First-principles data

Compound & Case & Theory & Remark & Result \\
\hline
amorphous In-Ga-Zn-O (In:Ga:Zn = 1:4:1) & Ga atom (bonded to 5 O; 3.35 Å from the defect) at interstitial H (charge -1; as H on metal; nearest metals Ga at 1.7 Å, Zn at 1.8 Å, Ga at 2.8 Å, Ga at 3.0 Å and Ga at 3.1 Å) & LAK on r2SCAN geometries & such values missed their lab check; a learned potential made the glass; usually not the lowest form at this charge & quadrupole coupling C_Q of ⁷¹Ga 17.5 MHz \\
amorphous In-Ga-Zn-O (In:Ga:Zn = 2:3:1) & Ga atom (bonded to 4 O; 3.41 Å from the defect) at an O vacancy holding one H (charge +1; as H on metal; the missing O was bonded to 1 In and 2 Ga; nearest metals Ga at 1.8 Å, In at 1.9 Å, Ga at 2.8 Å, Ga at 3.3 Å and Ga at 3.4 Å) & HSE06 on r2SCAN geometries & such values missed their lab check; a learned potential made the glass & quadrupole coupling C_Q of ⁷¹Ga 22.4 MHz \\
amorphous gallium zinc oxide with an atomic Ga:Zn ratio of 5:1 & Ga atom (bonded to 4 O; 2.62 Å from the defect) (the lower in coupling of 2 such) at interstitial H (charge -1; as H on metal; nearest metals Zn at 1.7 Å, Ga at 1.7 Å, Ga at 2.6 Å, Ga at 2.6 Å and Ga at 3.3 Å) & r²SCAN & such values missed their lab check; a learned potential made the glass; usually not the lowest form at this charge & quadrupole coupling C_Q of ⁷¹Ga -19.5 MHz; field-gradient asymmetry η 0.62 \\
amorphous gallium zinc oxide with an atomic Ga:Zn ratio of 1:1 & Ga atom (bonded to 4 O; 3.67 Å from the defect) at interstitial H (charge +1; as a hydroxyl; nearest metals Zn at 2.2 Å, Ga at 2.3 Å, Zn at 2.4 Å, Zn at 2.6 Å and Ga at 2.6 Å) & LAK on r2SCAN geometries & such values missed their lab check; a learned potential made the glass; the sign means little, as η is near 1 & quadrupole coupling C_Q of ⁷¹Ga -12.6 MHz \\
amorphous In-Ga oxide (In:Ga = 1:5) & Ga atom (bonded to 6 O; to 5 O without the defect; 2.26 Å from the defect) at interstitial H (charge -1; as a hydroxyl; nearest metals Ga at 2.2 Å, Ga at 2.3 Å, Ga at 2.3 Å, Ga at 2.6 Å and Ga at 2.7 Å) & r²SCAN & such values missed their lab check; a learned potential made the glass; metals trap two of the electrons, and in HSE06 such forms are almost never as stable as charge +1; includes a lasting rearrangement of the glass & quadrupole coupling C_Q of ⁷¹Ga 17.6 MHz; field-gradient asymmetry η 0.14 \\
amorphous indium gallium oxide with an atomic In:Ga ratio of 3:1 & Ga atom (bonded to 4 O; 3.67 Å from the defect) at an O vacancy (charge +2; the missing O was bonded to 3 In and 1 Ga; nearest metals In at 2.1 Å, Ga at 2.4 Å, In at 2.5 Å, In at 2.7 Å and Ga at 3.3 Å) & HSE06 on r2SCAN geometries & such values missed their lab check; a learned potential made the glass & quadrupole coupling C_Q of ⁷¹Ga -24.7 MHz \\
Ga₂O₃ with an amorphous structure & Ga atom (bonded to 5 O; 3.83 Å from the defect) at an O vacancy (charge 0; the missing O was bonded to 3 Ga; nearest metals Ga at 1.4 Å, Ga at 1.8 Å, Ga at 2.2 Å, Ga at 2.8 Å and Ga at 3.0 Å) & r²SCAN & such values missed their lab check; a learned potential made the glass; the sign means little, as η is near 1 & quadrupole coupling C_Q of ⁷¹Ga 22.4 MHz; field-gradient asymmetry η 0.97 \\
amorphous indium gallium oxide with an atomic In:Ga ratio of 1:2 & Ga atom (bonded to 5 O; 3.81 Å from the defect) at an O vacancy holding two H (charge +2; as one H on metal and a hydroxyl; the missing O was bonded to 2 In and 1 Ga; nearest metals Ga at 1.9 Å, In at 2.7 Å, Ga at 3.0 Å, Ga at 3.2 Å and In at 3.4 Å) & r²SCAN & such values missed their lab check; a learned potential made the glass & quadrupole coupling C_Q of ⁷¹Ga 16.1 MHz; field-gradient asymmetry η 0.33 \\